crystal & system & functional & remark & interatomic distance between bonded O and H atoms [Å] & interatomic distance between bonded O and Ti atoms [Å] & substrate–adsorbate bond distance d(O–In) [Å] & H···acceptor distance of the hydrogen bond donated to O [Å] \\
\hline
hydroxyl-covered anatase TiO$_2$(001) with a terminal OH density of 4.7 × 10¹⁴ cm⁻² & surface O atom (bonded to H and Ti, and to In of the adsorbate; donating an H bond to O; 0.1 Å below the adsorbate-free surface's top heavy atom) beside intact adsorbed InMe3, adsorbed at a surface density of 0.78 × 10¹⁴ per cm² & r²SCAN+rVV10 & the real surface's full reconstruction is left out & 1.01 & 1.81 & 2.35 & 1.51 \\